Calculated properties

## rhombohedral Pd1 Sb2 Sn1 [R3m]
GGA-PBEsol results
ρ_calc: 6.496 g cm⁻³
average nearest-neighbor distance: 2.648 Å
a: 4.243 Å
unit-cell parameter c: 23.05 Å
⟨dNN⟩ (Pd site, 4-fold coordination): 2.589 Å